Simulation summary

crystal & space group & theory & computed VBM–CBM gap [eV] \\
\hline
K3MgCoBiO6 & C2 & PBEsol & 0.00 \\